Within r2SCAN+U, rhombohedral Mn2FeNbO6 (space group R3) is found to have a noncollinear (NCL) energy gain ΔE vs. the lowest collinear (CL) state of 0.5 meV per magnetic atom, an energy gain of noncollinear order at fixed geometry of 0.0 meV per magnetic atom, a noncoplanar stabilization energy relative to the most stable coplanar or collinear spin configuration of 0.0 meV per magnetic atom, an E(trial's own order) − E(lowest order found, collinear or not) of 0.5 meV per magnetic atom, a ∠(Si, Sj) for the closest spins that are neither parallel nor antiparallel of 95 ° and a net magnetization per magnetic atom after relaxation of the spin directions of 0.00 Bohr magnetons.
C15 CaNi2 was studied in r²SCAN (remark: the magnetic order is undecided), where its maximum on-site magnetic moment equals 0.25 Bohr magnetons, its saturation magnetic polarisation Js equals 0.10 T, its spin polarization ratio at the Fermi energy (absolute value) equals 15 % and its ferromagnetic stabilization energy relative to the lowest competing magnetic order equals 3 meV per magnetic atom.
Within r2SCAN+rVV10, HoBr3 (space group C2/m) is found to have a modulus of rigidity of 6.9 GPa and an elastic modulus of 17.6 GPa.
Within r2SCAN+U, monoclinic ZrV3O9 (space group Cc) is found to have a bulk modulus of 35 GPa.
Within r²SCAN, orthorhombic HfMoMn (space group Imma) is found to have a maximum on-site magnetic moment of 2.52 Bohr magnetons, a saturation magnetic polarisation Js of 0.00 T, a spin polarization ratio at the Fermi energy (absolute value) of 0.00 % and a ferromagnetic stabilization energy relative to the lowest competing magnetic order of -64 meV per magnetic atom.
orthorhombic CaMgO2 (space group Pmmn) was studied in r²SCAN, where its formation energy equals -3.00 eV atom⁻¹.
orthorhombic Ag3PSe4 (space group Pmn2_1) was studied in r²SCAN, where its magnetization M equals 0.00 μB/atom.
Within G0W0@r2SCAN, before the exciton, YAP (YAlO3) is found to have a calculated Eg (G0W0, no excitonic correction) of 8.37 eV.
orthorhombic Na2InCl5 (space group Cmcm) was studied in HSE06, where its calculated Eg equals 4.24 eV.
Within RPBE, hexagonal Ti2SiN (space group P6_3/mmc) (compare: mixture) is found to have a V0 (RPBE) of 12.62 A^3/atom and a RPBE formation energy of -1.101 eV atom⁻¹.
A (0 0 1) slab of tetragonal MnGaSi (space group I4/mmm) (spin polarization neglected) was studied in r²SCAN, where its surface energy σ equals 1.04 J m-2.
Within r²SCAN, tetragonal YSc(PO4)2 (space group I-4m2) is found to have a calculated Eg of 4.79 eV.
B2 MnZn (space group Pm-3m) was studied in r²SCAN, where its crystallographic density Dx equals 7.09 g/cm^3, its energy above the lowest-energy combination of other phases equals -11 meV per atom, its atomization energy per atom equals 2.46 eV atom⁻¹ and its D(EF) equals 0.38 per eV per atom.
The (010) surface of La2Ru5B4 (space group Fmmm) was studied in r²SCAN, where its WF equals 2.46 eV.
Within derived from the RPA on the volume (on r2SCAN's orbitals), tetragonal Th2Cu2Pb (space group P4/mbm) is found to have a RPA-calculated Th mass loading per unit volume of 6.63 g/cm^3.
tetragonal Ru2BeGe (space group P4/mmm) (start: HSE06) was studied in G0W0@HSE06 with spin-orbit coupling, where its energy margin of the topological classification (G0W0) equals 0.06 eV.